Simulation summary

Q: What does r²SCAN+rVV10 give for a free-standing (100) slab of cubic (Fm-3m) ZrO2 with 6 cation layers (1 H2O(ads) per side per cell, cell area 26 Å²) (remark: not checked against measurements; the film left that phase as it relaxed, and what it became depends on the search)?
A: The spacing between cation layers 1 and 2 (counted from the surface, mean of both faces) is 2.627 Å, the spacing between cation layers 2 and 3 (counted from the surface, mean of both faces) is 2.642 Å and the spacing between cation layers 3 and 4 (counted from the surface, mean of both faces) is 2.638 Å.

Q: What does HSE06 on r²SCAN geometries give for an O atom (bonded to 2 Ga and 2 Zn; 2.82 Å from the defect) at an O vacancy with one H 2.8 Å away (charge -1; as H on metal; the missing O was bonded to 1 Ga and 2 Zn; the metals nearest to the vacant site are Zn at 1.5 Å, Ga at 1.6 Å, Zn at 1.9 Å, Zn at 3.2 Å and Zn at 3.5 Å) in amorphous gallium-zinc oxide (1:5 Ga:Zn) (remark: such values missed their lab check; a learned potential made the glass; metals trap two of the electrons, and in HSE06 such forms are almost never as stable as charge +1)?
A: The quadrupole coupling C_Q of ¹⁷O is 3.93 MHz.